HZO in No. 7, Y–Al complex (Y_{Zr}–Al_{Zr}), modeled as an ordered alloy; DFT-HSE06; binding energy (positive if they attract) (Fermi level at mid-gap) -0.04 eV; binding energy (positive if they attract) (Fermi level at the conduction band's bottom) -0.04 eV; binding energy (positive if they attract) (between neutral defects) 1.28 eV
monoclinic HfO2 in P21/c, Ba on Hf's site next to Mg on Hf's site; DFT-HSE06 (remark: the host may rearrange around Ba_Hf–Mg_Hf(0); the host may rearrange around Ba_Hf(0)); binding energy (positive if they attract) (between neutral defects) 1.66 eV
monoclinic ZrO2 in P21/c, Cl on O's site next to Ga on Zr's site; DFT-r2SCAN; binding energy (positive if they attract) (Cl_O(+1) + Ga_Zr(-1) → Cl_O–Ga_Zr(0)) 1.47 eV; binding energy (positive if they attract) (Cl_O(-1) + Ga_Zr(-1) → Cl_O–Ga_Zr(-2)) 1.33 eV
theta-aluminum oxide in No. 12, Si–Ga complex (Si_{Al}–Ga_{Al}); DFT-r2SCAN; binding energy (positive if they attract) (Ga_Al(0) + Si_Al(+1) → Ga_Al–Si_Al(+1)) 0.03 eV; binding energy (positive if they attract) (Ga_Al(0) + Si_Al(-1) → Ga_Al–Si_Al(-1)) 0.90 eV
diamond cubic silicon, Li–Sn complex (Li_{i}–Sn_{Si}); DFT-HSE06; binding energy (positive if they attract) (Fermi level at the valence band's top) 0.06 eV; binding energy (positive if they attract) (Fermi level at mid-gap) 0.06 eV; binding energy (positive if they attract) (Fermi level at the conduction band's bottom) 0.06 eV; binding energy (positive if they attract) (between neutral defects) 0.06 eV
low quartz (silicon dioxide), Ga–C complex (Ga_{Si}–C_{O}); DFT-HSE06 (remark: C_O–Ga_Si can rearrange into a lower defect); binding energy (positive if they attract) (between neutral defects) 2.94 eV